1. Na4TeI2 [R-3m]: DFT (r2SCAN) r2SCAN electronic dielectric constant 3.16
2. Li2BaSrSb2 [Pmn21]: DFT (r2SCAN) r2SCAN electronic dielectric constant 8.89
3. ScSiS3 [R-3]: DFT (r2SCAN) r2SCAN electronic dielectric constant 5.92
4. RbLiWO4 [I-4]: DFT (r2SCAN) r2SCAN electronic dielectric constant 2.45
5. ScTlF4 [C2/c]: DFT (r2SCAN) r2SCAN electronic dielectric constant 2.90
6. defect chalcopyrite HgGa2S4 [I-4]: DFT (r2SCAN) r2SCAN electronic dielectric constant 6.13
7. bismuth sulfochloride (BiSCl) [Pnma]: DFT (r2SCAN) r2SCAN electronic dielectric constant 7.10
8. thallium hexafluoroantimonate (TlSbF6) [R-3]: DFT (r2SCAN) r2SCAN electronic dielectric constant 2.51
9. CdCl2-type cadmium bromide: DFT (r2SCAN) r2SCAN electronic dielectric constant 3.83
10. CaMg2Cl6 [R-3]: DFT (r2SCAN) r2SCAN electronic dielectric constant 2.74
11. HgAlP3O9 [P-6c2]: DFT (r2SCAN) r2SCAN electronic dielectric constant 2.84